Compound, Space group, Case, Functional, Surface formation energy [J/m^2]
Co3Ge2, R-3m, "(10-11) surface, 12.5 Å film", MACE-MPA-0 (machine-learned potential), 1.4